DFT results

rev-vdW-DF2 run on *CHCO → *CHC + *O over Mo(321) (remark: this method missed its lab check) finished: intrinsic activation energy of the surface step, from the adsorbed reactant = 0.36 eV
HSE06 on r2SCAN geometries run on a-InGaZnO₄ (low density, 4.75 g/cc), In atom (bonded to 5 O and 1 H; to 5 O without the defect; 2.25 Å from the defect) at an O vacancy holding one H (charge +1; as H on metal; the missing O was bonded to 2 Ga and 1 Zn; nearest metals Zn at 2.0 Å, Ga at 2.5 Å, Ga at 3.3 Å, In at 3.6 Å and In at 3.7 Å) (remark: such values missed their lab check, which had only other elements; a learned potential made the glass; includes a lasting rearrangement of the glass) finished: indium-115 quadrupolar coupling C_Q = 154 MHz